Computed values

1. Ag2SiSe2S [Cmc21]: MACE-MPA-0 (machine-learned potential) lowest zone-centre optic mode frequency (negative when imaginary) 21.83 cm⁻¹
2. Pt6Co5Mo [Immm]: SevenNet-l3i5 (machine-learned potential) lowest zone-centre optic mode frequency (negative when imaginary) 63.84 cm⁻¹
3. TaRuCuPt [Pmmm]: SevenNet-0 (machine-learned potential) (remark: doubtful: it relaxed to a cell whose proportions differ from the given one's by over 8%) lowest zone-centre optic mode frequency (negative when imaginary) 72.70 cm⁻¹
4. Hg2Cd2Te3S [P1]: PET-OMAD-S (machine-learned potential) lowest zone-centre optic mode frequency (negative when imaginary) 19.45 cm⁻¹